DFT results

[rev-vdW-DF2] bond-breaking step CH3CH2I* → CH2CH2I* + hydrogen adatom on molybdenum (110) with a preadsorbed CO density of 10.7 nm⁻², 1.12 nm² surface supercell (remark: this method missed its lab check on clean surfaces' barriers; the barrier may be too high, as the path starts above the reactants' lowest state; further bonds break past the saddle): activation barrier from the adsorbed reactant = 1.16 eV, reverse activation barrier from the separately adsorbed products = 0.35 eV, energy of the transition state relative to the gas-phase reactant = 0.72 eV
[r2SCAN+rVV10//rev-vdW-DF2] loss of one H atom from adsorbed CHCCCHCHO to the Rh(100) surface, leaving CHCCCHCO* and H* (remark: the same calculation in rev-vdW-DF2 missed its lab check): activation barrier from the adsorbed reactant = 0.35 eV